Computed values

Ge(111) with top-site H termination (one H per top Ge atom) and 4.8 Cl per nm² substituted for H, 1.25 nm² cell by r2SCAN+rVV10 => mean Bader charge (added Cl bonded to 1 Ge) -0.54 e, mean Cl-Ge bond length (added Cl bonded to 1 Ge) 2.169 Å
4.5 nm⁻² HCl adsorbed on β-Si₃N₄(10-10) with 4.5 nm⁻² NH₂ and 4.5 nm⁻² NH, 1.32 nm² cell by r2SCAN+rVV10 => mean Bader charge (added H bonded to 1 N) 0.46 e, mean H-N bond length (added H bonded to 1 N) 1.028 Å